compound, method, remark, result
Mo_W in free-standing monolayer 2H-WS2 under 2% biaxial tensile strain, rev-vdW-DF2, "a lower bound, as the guest's own compounds aren't counted; not checked against measurements", formation energy at q = 0 under tungsten-rich conditions with body-centered cubic molybdenum as the Mo source -0.21 eV; formation energy at q = 0 under sulfur-rich conditions with body-centered cubic molybdenum as the Mo source -2.66 eV
OH on S's site in free-standing monolayer GeS (puckered), rev-vdW-DF2, "a lower bound, as the guest's own compounds aren't counted; not checked against measurements", "ΔH_f of the neutral defect, Ge-rich, O referenced to O2 gas and H to H2 gas -1.15 eV; ΔH_f of the neutral defect, S-rich, O referenced to O2 gas and H to H2 gas -0.69 eV"
Re on In's site in free-standing monolayer InSe, HSE, "a hybrid suits the metal reservoir poorly; a lower bound, as the guest's own compounds aren't counted; not checked against measurements", "E_f(q = 0), In-rich, μ_Re = μ(hcp Re) 3.92 eV; E_f(q = 0), Se-rich, μ_Re = μ(hcp Re) 2.63 eV"
"h-BN (monolayer, free-standing), defect: Y_B", rev-vdW-DF2, "depends on the cell's size; a lower bound, as the guest's own compounds aren't counted; not checked against measurements", "E_f(q = 0), B-rich, μ_Y = μ(hcp Y) 2.69 eV; E_f(q = 0), N-rich, μ_Y = μ(hcp Y) 0.14 eV"